When a Cl atom (bonded to Si of the surface) of reacted Si2Cl6 (split into Cl5Si2 (on O) and Cl (on Si)) on dehydrated amorphous SiO2 surface exposing strained silicon atoms and bearing 1.4 free OH groups per square nanometer (adsorbed at an areal density of 0.69/nm²) is calculated with r2SCAN on r2SCAN+rVV10 geometries (remark: one small patch, and a learned potential made the glass; the surface is metastable, as it has a lower form; other products may be lower), the Cl Bader charge (ground state) is -0.76 e, the Cl Bader charge (core-hole state, incl. hole charge) is 0.04 e and the Bader electrons gained by the adsorbate upon core-hole creation (overestimates the charge transfer) is 0.17.
When the reaction BC* → B* + C* on Ni/Si-terminated NiSi(111) is calculated with harmonic transition-state theory on optB88-vdW//rev-vdW-DF2 (remark: the same calculation in rev-vdW-DF2 missed its lab check on barriers; the surface itself rearranges), the log₁₀(k_−1/s⁻¹), reverse step, per site with θ = 1 for each reacting adsorbate, T = 300 °C is 2.8.